Computed values

Compound  Space group  Theory  MLIP adsorption energy of C (MLIP-relaxed structure, no DFT relaxation) [eV]  CH₃ adsorption energy E_ads by machine-learned force field (MLFF-optimised geometry, not re-optimised with DFT) [eV]  MLIP-predicted ΔE_C* − ΔE_CH₃* on a structure relaxed with the MLIP only [eV]
HfPd₃(0001) slab  P6₃/mmc  learned potential, on a structure that it relaxed and DFT didn't  3.83  0.51  3.31
PdAuSn₂(101̄0) slab  P3̄m1  learned potential, on a structure that it relaxed and DFT didn't  4.46  0.63  3.83